Computed values

According to hybrid DFT (HSE06), RaPb3O4 (P-62c) has a magnetic moment of 0.00 μB/atom. According to r2SCAN+rVV10, Ba2Ag2HfSe5 (C2/m) has a magnetic moment of 0.00 μB/atom. According to r2SCAN+rVV10, Ta5Ge2As (I4/mcm) has a magnetic moment of 0.00 μB/atom. According to r2SCAN+rVV10, In2Te5(I) (Cc) has a magnetic moment of 0.00 μB/atom. According to DFT (r2SCAN), Ca2Zr7O16 (R-3) has a magnetic moment of 0.00 μB/atom. At the r2SCAN+rVV10 level, SrNi4Sn2 (I4/mcm) shows a magnetic moment of 0.00 μB/atom. At the DFT (r2SCAN) level, Ba2ZnTeO6 (C2/m) shows a magnetic moment of 0.00 μB/atom. At the DFT (r2SCAN) level, ScNi4Zn (F-43m) shows a magnetic moment of 0.00 μB/atom.